First-principles data

At the HSE06 on r2SCAN+rVV10 geometries level, a vacuum-separated Hf0.5Zr0.5O2 (100) slab containing 6 cation planes and constructed from the nonpolar orthorhombic structure (space group Pbcn) (indexed using lattice parameters 4.9, 5.7 and 5.2 Å, Hf planes alternating with Zr planes, 1 O-to-NH exchange(s) per 30 Å² on each of the two surfaces) (remark: not checked against measurements; the bare film is only metastable; it may have no barrier to the lower form; only metastable) shows an energy change from the bare film (per O replaced by NH, taking up NH3 and giving off H2O, negative if favorable) of 1.129 eV.
According to HSE06 on r2SCAN+rVV10 geometries, a vacuum-separated ZrO2 (100) slab containing 6 cation planes and constructed from the nonpolar orthorhombic structure (space group Pbcn) (indexed in a 5.0 × 5.6 × 5.2 Å basis, double-sided H2O adsorption, 1 per side per 29 Å² cell) (remark: the same calculation in r2SCAN+rVV10 missed its lab check; the Pbcn crystal isn't quite a minimum; the bare film is only metastable) has an energy change from the bare film (per H2O taken up, negative if favorable) of -2.027 eV.
According to LDA on r2SCAN+rVV10 geometries, an isolated slab with 8 metal-atom layers built from bulk ferroelectric Pca21 HfO2 in the (101) orientation (polar axis [001], positive face: F⁻ added, negative face: O → F, 1 each per 36 Å²) (remark: not checked against measurements; the bare film is only metastable) has an energy change from the bare film (per pair of charges put on the faces, taking up HF and giving off H2O, negative if favorable) of -4.243 eV.